r2SCAN+rVV10 predicts that MoO2Cl2 adsorbed on a full inhibitor layer of CF3COOH (bound by CF3COOH → C2O2F3* + ½ H2; 5.6 per nm²), less one molecule per cell, on bare TiN(100) slab (1.78 nm² supercell) has a d_min(Mo_molecule–F_inhibitor) of 2.42 Å, a minimum interatomic distance between Cl of the adsorbed molecule and Ti of the substrate surface of 2.56 Å, a minimum interatomic distance between O of the adsorbed molecule and Ti of the substrate surface of 1.85 Å, an elevation of the precursor's Mo above the highest non-hydrogen atom of the undisturbed layer of -1.3 Å and a Q_Bader(adsorbate) of -0.52 e.